Relaxed structures from a DFT study of the reaction BH* → B* + H* (decomposition of an adsorbed fragment; the group's H moves to a surface Si atom that is two bonds from its site) bridging the two atoms of one dimer (Si and Si) on otherwise clean Si0.5Ge0.5(001)-2×1, strained to the lattice of Si (−2.0%)

They can include metastable forms and reference structures, such as a clean host or a free molecule. Learned potentials proposed many of the starting structures, and made any amorphous part.

A slab (BGe55H33Si57), relaxed in r2SCAN+rVV10 with the first 64 atoms held:
146
Lattice="15.3748 0 0 0 15.3748 0 0 0 25" pbc="T T F"
H 1.922 0.803 6.033
H 5.766 0.766 6
H 9.609 0.803 6.033
H 13.453 0.766 6
H 1.922 3.04 6.033
H 9.609 3.04 6.033
H 5.766 3.078 6
H 13.453 3.078 6
H 1.922 4.647 6.033
H 5.766 4.647 6.033
H 9.609 4.61 6
H 13.453 4.61 6
H 1.922 6.884 6.033
H 5.766 6.884 6.033
H 9.609 6.921 6
H 13.453 6.921 6
H 1.922 8.453 6
H 5.766 8.453 6
H 9.609 8.453 6
H 13.453 8.491 6.033
H 13.453 10.728 6.033
H 1.922 10.765 6
H 5.766 10.765 6
H 9.609 10.765 6
H 1.922 12.335 6.033
H 5.766 12.335 6.033
H 9.609 12.297 6
H 13.453 12.335 6.033
H 1.922 14.571 6.033
H 5.766 14.571 6.033
H 9.609 14.609 6
H 13.453 14.571 6.033
Si 1.922 1.922 7.018
Ge 5.766 1.922 7.018
Si 9.609 1.922 7.018
Ge 13.453 1.922 7.018
Si 1.922 5.766 7.018
Si 5.766 5.766 7.018
Ge 9.609 5.766 7.018
Ge 13.453 5.766 7.018
Ge 1.922 9.609 7.018
Ge 5.766 9.609 7.018
Ge 9.609 9.609 7.018
Si 13.453 9.609 7.018
Si 1.922 13.453 7.018
Si 5.766 13.453 7.018
Ge 9.609 13.453 7.018
Si 13.453 13.453 7.018
Si 0 1.922 8.424
Ge 3.844 1.922 8.424
Si 7.687 1.922 8.424
Ge 11.531 1.922 8.424
Ge 0 5.766 8.424
Si 3.844 5.766 8.424
Ge 7.687 5.766 8.424
Ge 11.531 5.766 8.424
Ge 0 9.609 8.424
Si 3.844 9.609 8.424
Si 7.687 9.609 8.424
Si 11.531 9.609 8.424
Ge 0 13.453 8.424
Ge 3.844 13.453 8.424
Si 7.687 13.453 8.424
Si 11.531 13.453 8.424
Si 7.667 0 9.79
Si 15.321 0.028 9.812
Ge 7.682 3.818 9.838
Si 11.598 3.848 9.835
Ge 15.336 3.813 9.838
Si 3.89 3.865 9.782
Ge 3.826 7.69 9.819
Ge 7.661 7.714 9.849
Ge 11.537 7.717 9.847
Si 15.341 7.687 9.826
Ge 3.88 11.502 9.836
Si 7.696 11.529 9.765
Si 11.564 11.532 9.774
Si 15.366 11.532 9.817
Ge 11.548 15.343 9.861
Ge 3.836 15.373 9.874
Si 1.851 0.027 11.147
Ge 1.979 3.812 11.144
Si 1.867 7.716 11.142
Si 1.908 11.51 11.12
Si 9.622 11.535 11.065
Ge 9.666 3.83 11.191
Si 9.595 7.722 11.186
Si 9.559 15.356 11.153
Si 13.47 0.001 11.297
Ge 5.745 3.825 11.3
Si 13.45 3.818 11.297
Ge 5.733 7.698 11.341
Ge 13.471 7.708 11.328
Ge 5.842 11.52 11.295
Ge 13.468 11.539 11.277
Ge 5.791 15.363 11.32
Si 9.596 13.415 12.449
Si 1.926 1.894 12.523
Si 9.601 1.872 12.521
Ge 1.915 5.787 12.532
Si 1.905 9.628 12.47
Si 9.639 9.659 12.45
Ge 1.909 13.446 12.494
Ge 9.654 5.816 12.589
Si 13.447 1.915 12.68
Si 13.499 13.479 12.705
Ge 5.726 1.915 12.816
Ge 5.729 5.745 12.786
Ge 13.496 5.722 12.77
Ge 5.762 9.622 12.829
Si 13.473 9.637 12.754
Ge 5.796 13.429 12.815
Ge 0.043 1.864 14.039
Si 0.096 9.543 14.003
Si 7.865 9.638 14.02
Si 3.675 9.702 14.04
Ge 11.43 9.726 14.031
Ge 11.471 13.33 13.98
Ge 7.798 1.782 14.123
Si 3.69 1.993 14.081
Ge 11.481 2.068 14.051
Si 0.094 5.906 14.116
Si 3.747 13.272 14.081
Si 7.852 13.546 14.064
Si 0.049 13.567 14.07
Ge 3.753 5.628 14.215
Ge 11.504 5.696 14.178
Ge 7.733 5.837 14.16
Si 0.955 3.888 14.848
Si 2.795 7.692 14.813
Si 0.946 11.561 14.781
Si 8.801 11.59 14.843
Ge 2.856 15.306 14.882
Ge 10.555 15.373 14.861
Ge 8.783 3.823 15.002
Si 11.065 7.75 15.295
Si 8.317 7.791 15.365
Si 0.568 7.761 15.519
Si 8.272 15.3 15.612
Si 11.085 3.829 15.664
Ge 3.218 11.485 15.666
Ge 11.072 11.551 15.71
Ge 0.475 15.369 15.69
Ge 3.213 3.737 15.753
B 9.723 7.301 16.581
H 9.679 6.304 17.234

A slab (BGe55H33Si57), relaxed in r2SCAN+rVV10 with the first 64 atoms held:
146
Lattice="15.3748 0 0 0 15.3748 0 0 0 25" pbc="T T F"
H 1.922 0.803 6.033
H 5.766 0.766 6
H 9.609 0.803 6.033
H 13.453 0.766 6
H 1.922 3.04 6.033
H 9.609 3.04 6.033
H 5.766 3.078 6
H 13.453 3.078 6
H 1.922 4.647 6.033
H 5.766 4.647 6.033
H 9.609 4.61 6
H 13.453 4.61 6
H 1.922 6.884 6.033
H 5.766 6.884 6.033
H 9.609 6.921 6
H 13.453 6.921 6
H 1.922 8.453 6
H 5.766 8.453 6
H 9.609 8.453 6
H 13.453 8.491 6.033
H 13.453 10.728 6.033
H 1.922 10.765 6
H 5.766 10.765 6
H 9.609 10.765 6
H 1.922 12.335 6.033
H 5.766 12.335 6.033
H 9.609 12.297 6
H 13.453 12.335 6.033
H 1.922 14.571 6.033
H 5.766 14.571 6.033
H 9.609 14.609 6
H 13.453 14.571 6.033
Si 1.922 1.922 7.018
Ge 5.766 1.922 7.018
Si 9.609 1.922 7.018
Ge 13.453 1.922 7.018
Si 1.922 5.766 7.018
Si 5.766 5.766 7.018
Ge 9.609 5.766 7.018
Ge 13.453 5.766 7.018
Ge 1.922 9.609 7.018
Ge 5.766 9.609 7.018
Ge 9.609 9.609 7.018
Si 13.453 9.609 7.018
Si 1.922 13.453 7.018
Si 5.766 13.453 7.018
Ge 9.609 13.453 7.018
Si 13.453 13.453 7.018
Si 0 1.922 8.424
Ge 3.844 1.922 8.424
Si 7.687 1.922 8.424
Ge 11.531 1.922 8.424
Ge 0 5.766 8.424
Si 3.844 5.766 8.424
Ge 7.687 5.766 8.424
Ge 11.531 5.766 8.424
Ge 0 9.609 8.424
Si 3.844 9.609 8.424
Si 7.687 9.609 8.424
Si 11.531 9.609 8.424
Ge 0 13.453 8.424
Ge 3.844 13.453 8.424
Si 7.687 13.453 8.424
Si 11.531 13.453 8.424
Si 7.686 0.001 9.783
Si 15.336 0.028 9.811
Ge 7.659 3.819 9.847
Si 11.579 3.846 9.83
Ge 15.308 3.811 9.831
Si 3.86 3.866 9.788
Ge 3.861 7.692 9.808
Ge 7.689 7.716 9.841
Si 15.368 7.688 9.829
Ge 3.852 11.502 9.845
Si 7.675 11.53 9.775
Si 11.544 11.531 9.767
Si 15.348 11.53 9.816
Ge 3.864 0.001 9.864
Ge 11.565 7.716 9.857
Ge 11.565 15.341 9.87
Si 1.881 0.033 11.122
Ge 1.934 3.815 11.145
Si 1.913 7.724 11.126
Si 1.875 11.511 11.136
Si 9.607 11.534 11.067
Ge 9.651 3.829 11.192
Si 9.617 7.72 11.188
Si 9.57 15.355 11.155
Ge 5.71 3.829 11.312
Si 13.424 3.809 11.292
Ge 5.769 7.704 11.327
Ge 13.509 7.7 11.345
Ge 5.808 11.527 11.313
Ge 13.44 11.529 11.265
Ge 5.82 15.371 11.31
Si 13.496 15.366 11.31
Si 1.93 1.886 12.511
Si 9.599 1.872 12.522
Ge 1.919 5.803 12.513
Si 1.904 9.616 12.478
Si 9.64 9.658 12.451
Si 9.589 13.413 12.451
Ge 1.904 13.472 12.479
Ge 9.664 5.814 12.591
Si 13.443 1.908 12.686
Si 13.491 13.457 12.707
Ge 5.721 1.915 12.82
Ge 13.509 5.703 12.776
Ge 5.743 5.762 12.786
Ge 5.763 9.617 12.835
Si 13.474 9.637 12.759
Ge 5.784 13.449 12.821
Ge 0.05 2.044 14.027
Si 7.868 9.637 14.02
Si 0.097 9.707 14.012
Ge 11.43 9.725 14.033
Si 0.053 13.277 14.041
Ge 11.464 13.318 13.983
Si 3.682 1.767 14.074
Ge 7.794 1.782 14.124
Ge 11.477 2.067 14.055
Si 0.119 5.632 14.117
Si 3.678 9.499 14.053
Si 3.728 13.613 14.08
Si 7.843 13.552 14.065
Ge 11.514 5.686 14.182
Ge 7.744 5.844 14.161
Ge 3.748 5.938 14.17
Si 0.954 7.689 14.804
Ge 2.82 11.563 14.845
Si 8.788 11.594 14.847
Ge 2.823 3.829 14.909
Ge 0.91 15.318 14.899
Ge 10.557 15.367 14.861
Ge 8.775 3.822 15.007
Si 11.079 7.745 15.295
Si 8.339 7.793 15.365
Si 0.522 11.492 15.527
Si 0.527 3.836 15.606
Si 3.157 7.785 15.608
Si 8.276 15.302 15.613
Si 11.079 3.825 15.669
Ge 11.059 11.546 15.716
Ge 3.289 15.371 15.723
B 9.74 7.304 16.587
H 9.693 6.317 17.252

A slab (BGe55H33Si57), relaxed in r2SCAN+rVV10 with the first 64 atoms held:
146
Lattice="15.3748 0 0 0 15.3748 0 0 0 25" pbc="T T F"
H 1.922 0.803 6.033
H 5.766 0.766 6
H 9.609 0.803 6.033
H 13.453 0.766 6
H 1.922 3.04 6.033
H 9.609 3.04 6.033
H 5.766 3.078 6
H 13.453 3.078 6
H 1.922 4.647 6.033
H 5.766 4.647 6.033
H 9.609 4.61 6
H 13.453 4.61 6
H 1.922 6.884 6.033
H 5.766 6.884 6.033
H 9.609 6.921 6
H 13.453 6.921 6
H 1.922 8.453 6
H 5.766 8.453 6
H 9.609 8.453 6
H 13.453 8.491 6.033
H 13.453 10.728 6.033
H 1.922 10.765 6
H 5.766 10.765 6
H 9.609 10.765 6
H 1.922 12.335 6.033
H 5.766 12.335 6.033
H 9.609 12.297 6
H 13.453 12.335 6.033
H 1.922 14.571 6.033
H 5.766 14.571 6.033
H 9.609 14.609 6
H 13.453 14.571 6.033
Si 1.922 1.922 7.018
Ge 5.766 1.922 7.018
Si 9.609 1.922 7.018
Ge 13.453 1.922 7.018
Si 1.922 5.766 7.018
Si 5.766 5.766 7.018
Ge 9.609 5.766 7.018
Ge 13.453 5.766 7.018
Ge 1.922 9.609 7.018
Ge 5.766 9.609 7.018
Ge 9.609 9.609 7.018
Si 13.453 9.609 7.018
Si 1.922 13.453 7.018
Si 5.766 13.453 7.018
Ge 9.609 13.453 7.018
Si 13.453 13.453 7.018
Si 0 1.922 8.424
Ge 3.844 1.922 8.424
Si 7.687 1.922 8.424
Ge 11.531 1.922 8.424
Ge 0 5.766 8.424
Si 3.844 5.766 8.424
Ge 7.687 5.766 8.424
Ge 11.531 5.766 8.424
Ge 0 9.609 8.424
Si 3.844 9.609 8.424
Si 7.687 9.609 8.424
Si 11.531 9.609 8.424
Ge 0 13.453 8.424
Ge 3.844 13.453 8.424
Si 7.687 13.453 8.424
Si 11.531 13.453 8.424
Si 7.673 0.001 9.782
Si 15.32 0.027 9.811
Ge 7.661 3.82 9.838
Si 11.578 3.845 9.837
Ge 15.328 3.813 9.84
Si 3.883 3.866 9.78
Ge 3.851 7.688 9.827
Ge 11.553 7.719 9.843
Si 15.36 7.69 9.82
Ge 3.867 11.501 9.831
Si 7.693 11.529 9.765
Si 11.557 11.534 9.777
Si 15.353 11.534 9.822
Ge 7.683 7.71 9.861
Ge 11.557 15.343 9.858
Ge 3.831 15.373 9.873
Si 1.846 0.026 11.149
Ge 1.973 3.812 11.142
Si 1.884 7.717 11.139
Si 1.899 11.51 11.119
Si 9.615 11.534 11.073
Si 9.564 15.36 11.139
Ge 9.639 3.817 11.194
Si 9.629 7.71 11.2
Si 13.476 0.001 11.301
Ge 5.726 3.833 11.306
Si 13.432 3.812 11.291
Ge 13.491 7.728 11.312
Ge 5.828 11.503 11.279
Ge 13.452 11.557 11.292
Ge 5.797 15.369 11.305
Ge 5.758 7.68 11.363
Si 9.647 13.431 12.439
Si 1.92 1.895 12.523
Si 9.595 1.859 12.528
Ge 1.927 5.789 12.531
Si 1.909 9.627 12.466
Si 9.644 9.655 12.461
Ge 1.898 13.443 12.497
Ge 9.606 5.795 12.607
Si 13.434 1.92 12.681
Ge 13.526 5.735 12.729
Si 13.462 13.493 12.735
Ge 5.721 1.906 12.802
Ge 5.768 5.733 12.828
Ge 5.769 9.622 12.832
Si 13.478 9.644 12.755
Ge 5.758 13.424 12.774
Ge 11.462 1.847 14.047
Ge 0.034 1.866 14.034
Si 0.102 9.55 13.999
Si 7.87 9.624 14.036
Si 3.677 9.698 14.036
Ge 11.437 9.75 14.042
Si 7.819 13.433 14.005
Ge 11.429 13.5 14.033
Si 3.689 1.991 14.074
Ge 7.772 2.014 14.137
Si 0.103 5.916 14.109
Si 3.737 13.266 14.083
Si 0.034 13.574 14.072
Ge 3.764 5.624 14.217
Ge 7.775 5.686 14.219
Ge 11.567 5.83 14.161
Si 8.786 0.001 14.826
Si 0.95 3.89 14.839
Si 2.802 7.687 14.813
Si 0.942 11.572 14.782
Si 8.881 11.556 14.844
Si 10.542 3.851 14.888
Ge 2.857 15.307 14.881
Si 8.252 7.735 15.345
Si 11.003 7.802 15.327
Si 0.572 7.768 15.517
Ge 0.476 0 15.687
Ge 3.205 3.735 15.748
Ge 3.216 11.478 15.666
Ge 11.131 11.616 15.687
Ge 11.048 15.353 15.681
Ge 8.293 3.811 15.81
B 9.651 7.298 16.587
H 9.663 6.309 17.25

A slab (BGe55H33Si57), relaxed in r2SCAN+rVV10 with the first 64 atoms held:
146
Lattice="15.3748 0 0 0 15.3748 0 0 0 25" pbc="T T F"
H 1.922 0.803 6.033
H 5.766 0.766 6
H 9.609 0.803 6.033
H 13.453 0.766 6
H 1.922 3.04 6.033
H 9.609 3.04 6.033
H 5.766 3.078 6
H 13.453 3.078 6
H 1.922 4.647 6.033
H 5.766 4.647 6.033
H 9.609 4.61 6
H 13.453 4.61 6
H 1.922 6.884 6.033
H 5.766 6.884 6.033
H 9.609 6.921 6
H 13.453 6.921 6
H 1.922 8.453 6
H 5.766 8.453 6
H 9.609 8.453 6
H 13.453 8.491 6.033
H 13.453 10.728 6.033
H 1.922 10.765 6
H 5.766 10.765 6
H 9.609 10.765 6
H 1.922 12.335 6.033
H 5.766 12.335 6.033
H 9.609 12.297 6
H 13.453 12.335 6.033
H 1.922 14.571 6.033
H 5.766 14.571 6.033
H 9.609 14.609 6
H 13.453 14.571 6.033
Si 1.922 1.922 7.018
Ge 5.766 1.922 7.018
Si 9.609 1.922 7.018
Ge 13.453 1.922 7.018
Si 1.922 5.766 7.018
Si 5.766 5.766 7.018
Ge 9.609 5.766 7.018
Ge 13.453 5.766 7.018
Ge 1.922 9.609 7.018
Ge 5.766 9.609 7.018
Ge 9.609 9.609 7.018
Si 13.453 9.609 7.018
Si 1.922 13.453 7.018
Si 5.766 13.453 7.018
Ge 9.609 13.453 7.018
Si 13.453 13.453 7.018
Si 0 1.922 8.424
Ge 3.844 1.922 8.424
Si 7.687 1.922 8.424
Ge 11.531 1.922 8.424
Ge 0 5.766 8.424
Si 3.844 5.766 8.424
Ge 7.687 5.766 8.424
Ge 11.531 5.766 8.424
Ge 0 9.609 8.424
Si 3.844 9.609 8.424
Si 7.687 9.609 8.424
Si 11.531 9.609 8.424
Ge 0 13.453 8.424
Ge 3.844 13.453 8.424
Si 7.687 13.453 8.424
Si 11.531 13.453 8.424
Si 7.675 0 9.784
Si 15.328 0.028 9.808
Ge 7.658 3.82 9.836
Si 11.577 3.845 9.835
Ge 15.326 3.813 9.841
Si 3.878 3.866 9.777
Ge 3.856 7.688 9.828
Ge 11.552 7.717 9.841
Si 15.364 7.688 9.816
Ge 3.87 11.501 9.832
Si 7.686 11.53 9.772
Si 11.547 11.534 9.777
Si 15.355 11.534 9.824
Ge 7.679 7.708 9.859
Ge 11.562 15.345 9.855
Ge 3.842 15.372 9.877
Si 1.854 0.027 11.147
Ge 1.972 3.813 11.144
Si 1.886 7.718 11.136
Si 1.9 11.511 11.121
Si 9.612 11.537 11.081
Si 9.572 15.363 11.137
Ge 9.637 3.82 11.188
Si 9.628 7.706 11.193
Si 13.482 0.008 11.293
Ge 5.72 3.833 11.299
Si 13.429 3.811 11.292
Ge 13.494 7.716 11.302
Ge 5.821 11.506 11.295
Ge 13.443 11.552 11.284
Ge 5.805 15.357 11.318
Ge 5.76 7.69 11.372
Si 9.576 13.44 12.449
Si 1.917 1.895 12.524
Si 9.587 1.864 12.519
Ge 1.926 5.792 12.529
Si 1.905 9.625 12.468
Si 9.566 9.647 12.452
Ge 1.901 13.447 12.496
Ge 9.601 5.794 12.606
Si 13.43 1.92 12.684
Ge 13.525 5.732 12.735
Si 13.496 9.635 12.737
Si 13.485 13.491 12.715
Ge 5.714 1.91 12.794
Ge 5.765 5.732 12.822
Ge 5.785 13.422 12.807
Ge 5.786 9.623 12.854
Ge 0.032 1.862 14.036
Ge 11.448 1.856 14.037
Si 0.103 9.538 14.006
Ge 11.437 9.607 13.979
Si 3.679 9.699 14.032
Ge 11.449 13.654 13.991
Si 3.687 1.992 14.075
Ge 7.763 2.013 14.121
Si 0.105 5.913 14.109
Si 7.88 9.733 14.075
Si 3.741 13.265 14.08
Si 7.835 13.318 14.059
Si 0.041 13.572 14.073
Ge 3.764 5.627 14.215
Ge 7.769 5.685 14.217
Ge 11.562 5.824 14.163
Si 0.949 3.885 14.839
Si 2.8 7.69 14.811
Si 0.938 11.564 14.781
Si 8.689 15.339 14.818
Si 10.527 3.852 14.89
Ge 10.492 11.628 14.885
Ge 2.86 15.304 14.881
Si 8.221 7.768 15.292
Si 10.968 7.757 15.373
Si 0.569 7.759 15.528
Si 8.214 11.539 15.595
Ge 10.967 0.033 15.7
Ge 3.204 3.737 15.746
Ge 3.209 11.477 15.661
Ge 0.477 15.373 15.689
Ge 8.278 3.805 15.809
B 9.548 7.292 16.584
H 9.585 6.301 17.244

A slab (BGe55H33Si57), relaxed in r2SCAN+rVV10 with the first 64 atoms held:
146
Lattice="15.3748 0 0 0 15.3748 0 0 0 25" pbc="T T F"
H 1.922 0.803 6.033
H 5.766 0.766 6
H 9.609 0.803 6.033
H 13.453 0.766 6
H 1.922 3.04 6.033
H 9.609 3.04 6.033
H 5.766 3.078 6
H 13.453 3.078 6
H 1.922 4.647 6.033
H 5.766 4.647 6.033
H 9.609 4.61 6
H 13.453 4.61 6
H 1.922 6.884 6.033
H 5.766 6.884 6.033
H 9.609 6.921 6
H 13.453 6.921 6
H 1.922 8.453 6
H 5.766 8.453 6
H 9.609 8.453 6
H 13.453 8.491 6.033
H 13.453 10.728 6.033
H 1.922 10.765 6
H 5.766 10.765 6
H 9.609 10.765 6
H 1.922 12.335 6.033
H 5.766 12.335 6.033
H 9.609 12.297 6
H 13.453 12.335 6.033
H 1.922 14.571 6.033
H 5.766 14.571 6.033
H 9.609 14.609 6
H 13.453 14.571 6.033
Si 1.922 1.922 7.018
Ge 5.766 1.922 7.018
Si 9.609 1.922 7.018
Ge 13.453 1.922 7.018
Si 1.922 5.766 7.018
Si 5.766 5.766 7.018
Ge 9.609 5.766 7.018
Ge 13.453 5.766 7.018
Ge 1.922 9.609 7.018
Ge 5.766 9.609 7.018
Ge 9.609 9.609 7.018
Si 13.453 9.609 7.018
Si 1.922 13.453 7.018
Si 5.766 13.453 7.018
Ge 9.609 13.453 7.018
Si 13.453 13.453 7.018
Si 0 1.922 8.424
Ge 3.844 1.922 8.424
Si 7.687 1.922 8.424
Ge 11.531 1.922 8.424
Ge 0 5.766 8.424
Si 3.844 5.766 8.424
Ge 7.687 5.766 8.424
Ge 11.531 5.766 8.424
Ge 0 9.609 8.424
Si 3.844 9.609 8.424
Si 7.687 9.609 8.424
Si 11.531 9.609 8.424
Ge 0 13.453 8.424
Ge 3.844 13.453 8.424
Si 7.687 13.453 8.424
Si 11.531 13.453 8.424
Si 7.683 0.002 9.791
Si 15.322 0.027 9.813
Ge 7.658 3.819 9.835
Si 11.587 3.845 9.831
Ge 15.332 3.812 9.838
Si 3.882 3.865 9.779
Ge 3.843 7.687 9.821
Ge 11.55 7.719 9.841
Si 15.359 7.689 9.817
Ge 3.863 11.505 9.826
Si 7.698 11.524 9.777
Si 11.549 11.529 9.787
Si 15.356 11.537 9.818
Ge 3.839 -0.001 9.878
Ge 7.676 7.713 9.854
Ge 11.558 15.345 9.861
Si 1.85 0.026 11.149
Ge 1.974 3.811 11.144
Si 1.881 7.721 11.138
Si 1.898 11.516 11.117
Si 9.614 11.528 11.108
Ge 9.644 3.789 11.177
Si 9.62 7.742 11.188
Si 9.575 15.341 11.156
Ge 5.725 3.827 11.307
Si 13.437 3.806 11.29
Ge 13.489 7.733 11.305
Ge 5.818 11.534 11.272
Ge 13.457 11.572 11.281
Ge 5.806 15.365 11.315
Si 13.477 15.367 11.303
Ge 5.749 7.699 11.35
Si 1.926 1.894 12.526
Si 9.605 1.853 12.538
Ge 1.924 5.791 12.525
Ge 9.603 5.8 12.537
Si 1.904 9.632 12.463
Si 9.622 9.637 12.515
Ge 1.897 13.447 12.5
Si 9.63 13.422 12.469
Si 13.441 1.913 12.681
Ge 13.548 5.735 12.716
Si 13.49 9.656 12.73
Si 13.438 13.493 12.747
Ge 5.73 1.908 12.815
Ge 5.739 5.746 12.805
Ge 5.74 9.644 12.804
Ge 5.788 13.435 12.803
Ge 0.038 1.856 14.039
Si 0.099 9.554 13.991
Si 3.67 9.711 14.032
Si 7.813 9.75 14.016
Ge 11.482 9.852 14.028
Si 7.852 13.362 14.028
Ge 11.48 1.79 14.06
Si 3.694 1.992 14.081
Ge 7.792 1.972 14.146
Ge 7.778 5.6 14.145
Ge 11.537 5.728 14.079
Si 0.11 5.909 14.114
Si 3.745 13.271 14.076
Ge 11.412 13.418 14.051
Si 0.024 13.571 14.066
Ge 3.754 5.631 14.219
Si 0.952 3.879 14.844
Si 2.801 7.7 14.811
Si 0.938 11.574 14.779
Si 10.528 3.768 14.888
Ge 2.859 15.304 14.884
Si 8.779 15.321 14.851
Si 8.23 7.734 15.122
Si 11.019 7.777 15.13
Si 8.555 11.548 15.337
Si 0.57 7.772 15.508
Ge 3.212 11.488 15.664
Ge 11.039 11.601 15.74
Ge 11.047 15.3 15.675
Ge 0.476 15.364 15.688
Ge 3.209 3.738 15.75
Ge 8.279 3.797 15.81
B 9.62 7.763 16.391
H 7.772 11.549 16.61

A slab (BGe55H33Si57), relaxed in r2SCAN+rVV10 with the first 64 atoms held:
146
Lattice="15.3748 0 0 0 15.3748 0 0 0 25" pbc="T T F"
H 1.922 0.803 6.033
H 5.766 0.766 6
H 9.609 0.803 6.033
H 13.453 0.766 6
H 1.922 3.04 6.033
H 9.609 3.04 6.033
H 5.766 3.078 6
H 13.453 3.078 6
H 1.922 4.647 6.033
H 5.766 4.647 6.033
H 9.609 4.61 6
H 13.453 4.61 6
H 1.922 6.884 6.033
H 5.766 6.884 6.033
H 9.609 6.921 6
H 13.453 6.921 6
H 1.922 8.453 6
H 5.766 8.453 6
H 9.609 8.453 6
H 13.453 8.491 6.033
H 13.453 10.728 6.033
H 1.922 10.765 6
H 5.766 10.765 6
H 9.609 10.765 6
H 1.922 12.335 6.033
H 5.766 12.335 6.033
H 9.609 12.297 6
H 13.453 12.335 6.033
H 1.922 14.571 6.033
H 5.766 14.571 6.033
H 9.609 14.609 6
H 13.453 14.571 6.033
Si 1.922 1.922 7.018
Ge 5.766 1.922 7.018
Si 9.609 1.922 7.018
Ge 13.453 1.922 7.018
Si 1.922 5.766 7.018
Si 5.766 5.766 7.018
Ge 9.609 5.766 7.018
Ge 13.453 5.766 7.018
Ge 1.922 9.609 7.018
Ge 5.766 9.609 7.018
Ge 9.609 9.609 7.018
Si 13.453 9.609 7.018
Si 1.922 13.453 7.018
Si 5.766 13.453 7.018
Ge 9.609 13.453 7.018
Si 13.453 13.453 7.018
Si 0 1.922 8.424
Ge 3.844 1.922 8.424
Si 7.687 1.922 8.424
Ge 11.531 1.922 8.424
Ge 0 5.766 8.424
Si 3.844 5.766 8.424
Ge 7.687 5.766 8.424
Ge 11.531 5.766 8.424
Ge 0 9.609 8.424
Si 3.844 9.609 8.424
Si 7.687 9.609 8.424
Si 11.531 9.609 8.424
Ge 0 13.453 8.424
Ge 3.844 13.453 8.424
Si 7.687 13.453 8.424
Si 11.531 13.453 8.424
Si 7.682 0 9.791
Si 15.327 0.029 9.811
Ge 7.66 3.821 9.837
Si 11.582 3.845 9.839
Ge 15.325 3.812 9.845
Si 3.881 3.865 9.778
Ge 3.845 7.688 9.823
Ge 7.665 7.712 9.848
Ge 11.545 7.717 9.84
Si 15.361 7.686 9.814
Ge 3.864 11.504 9.825
Si 7.693 11.527 9.778
Si 11.544 11.53 9.782
Si 15.363 11.537 9.814
Ge 11.561 15.345 9.86
Ge 3.847 15.372 9.88
Si 1.856 0.031 11.147
Ge 1.974 3.811 11.144
Si 1.88 7.716 11.136
Si 1.901 11.516 11.12
Si 9.614 11.534 11.11
Si 9.577 0.002 11.154
Ge 9.64 3.798 11.189
Si 9.607 7.706 11.177
Si 13.482 0.016 11.299
Ge 5.723 3.824 11.301
Si 13.432 3.802 11.304
Ge 13.489 7.702 11.297
Ge 5.814 11.532 11.278
Ge 13.455 11.568 11.264
Ge 5.811 15.368 11.324
Ge 5.749 7.688 11.358
Si 1.925 1.896 12.529
Ge 1.92 5.791 12.53
Si 1.904 9.627 12.459
Si 9.564 9.618 12.475
Si 9.585 13.444 12.461
Ge 1.906 13.45 12.495
Si 9.614 1.867 12.553
Ge 9.603 5.803 12.565
Si 13.412 1.912 12.712
Ge 13.516 5.729 12.746
Si 13.537 9.645 12.691
Si 13.491 13.492 12.713
Ge 5.745 1.911 12.818
Ge 5.76 5.735 12.81
Ge 5.74 9.64 12.809
Ge 5.792 13.431 12.813
Ge 11.501 9.642 13.936
Ge 0.033 1.861 14.036
Si 0.111 9.543 14.001
Si 3.667 9.705 14.029
Si 7.808 9.776 14.038
Ge 11.464 13.651 14.004
Ge 11.432 1.879 14.071
Si 3.701 1.994 14.075
Ge 11.49 5.642 14.093
Si 0.101 5.904 14.113
Si 3.744 13.271 14.079
Si 7.845 13.335 14.065
Si 0.045 13.577 14.073
Ge 7.795 2.028 14.155
Ge 7.785 5.544 14.165
Ge 3.764 5.624 14.214
Si 0.954 3.878 14.845
Si 2.801 7.688 14.804
Si 0.943 11.57 14.778
Si 8.723 15.346 14.83
Ge 10.501 11.625 14.878
Ge 2.864 15.311 14.883
Si 8.185 7.718 15.099
Si 10.974 7.693 15.161
Si 10.791 3.772 15.37
Si 0.572 7.758 15.519
Si 8.218 11.536 15.579
Ge 0.482 0.001 15.69
Ge 10.995 0.025 15.696
Ge 3.213 3.736 15.749
Ge 3.213 11.483 15.663
Ge 8.324 3.79 15.863
B 9.551 7.853 16.386
H 11.566 3.766 16.649
